Calculated properties

orthorhombic C₉H₁₃NO₃S₂ in Pmn2₁ | r2SCAN+rVV10 | energy separation ΔE to the next valence band: 0.00 eV
BaRh2GaSn in I4mm | r2SCAN | Re εr at 633 nm wavelength: 0.60 | imaginary relative permittivity (2nk) at 633 nm: 16
CsPb2NpO6 in R3 | r2SCAN | Np–O nearest-neighbor distance: 2.02 Å | Pb–O nearest-neighbor distance: 2.26 Å | Cs–O nearest-neighbor distance: 2.99 Å
monoclinic intermetallic Y₈In₂Ga in C2/m | r2SCAN | ⟨q_Bader⟩(Y): 1.01 e | ⟨q_Bader⟩(In): -2.54 e | ⟨q_Bader⟩(Ga): -2.78 e
V2MoO8 in C2/m | HSE06 | computed Eg: 0.83 eV
Ag2ZnBr2Cl2 in Pmn21 | r2SCAN+rVV10 | energy separation ΔE to the next valence band: 0.00 eV
orthorhombic FeCoB (iron cobalt boride) in Fmmm | r2SCAN | maximum ρλ over the transport axes: 12.1 ×10⁻¹⁶ Ω m² | transport spin polarization Pt: 33 %
monoclinic Cs₂PaU₂S₆ (cesium protactinium uranium sulfide) in C2/m | r2SCAN+rVV10 | electron density-of-states effective mass: 0.79 mₑ | effective density of states for electrons at room temperature: 1.8e+19 cm^-3 | energy distance to the next-lowest conduction band with the same spin orientation: 0.18 eV | ΔE from CBM to opposite-spin CBM: 0.44 eV | hole effective mass mp*: 13 mₑ | hole density-of-states effective mass: 11 mₑ
cubic intermetallic SrLa₃Ru in Pm-3m | r2SCAN | B0: 37 GPa
Nd(HSeO3)(SeO3)·2H2O in P212121 | r2SCAN+rVV10 | hole effective mass along the b axis: 4.4 mₑ | effective mass of holes in the a direction: 10 mₑ | c-axis hole mass mh,c: 35 mₑ
monoclinic P₄ON₆ in Pc | r2SCAN + spin-orbit coupling | spin-orbit-induced spin splitting in the valence band: 1 meV | conduction-band spin splitting Δc: 1 meV
orthorhombic intermetallic Ti₆FeCo₅ in Cmmm | r2SCAN | maximum ρλ over the transport axes: 12.6 ×10⁻¹⁶ Ω m² | transport spin polarization Pt: 47 %